Calculated properties

crystal  symmetry  functional  mean interatomic distance between yttrium and its 2 nearest neighbouring atoms [Å]
LaYCu2Hf4N8  Amm2  hybrid DFT (HSE06)  2.298